Computed values

PBE+U predicts that Ni4O5 in C2/m has a V/N of 10.5 Å³ per atom.

r2SCAN+U+rVV10 gives K2NiBrCl4 in P4/mmm, tetragonal a net magnetic moment μ of 0.00 μB/atom.

DFT (PBE) gives CoNi3 in P63/mmc, hexagonal a mass density of 8.92 g/cm³, a ΔE vs. competing phases of 25 meV/atom, an atomization energy per atom of 4.81 eV atom⁻¹ and an electronic density of states at the Fermi level N(EF) of 1.75 per eV per atom.

r2SCAN+rVV10 predicts that HgAu2(CN)4 in C222, orthorhombic has a formation energy per atom of 0.52 eV atom⁻¹.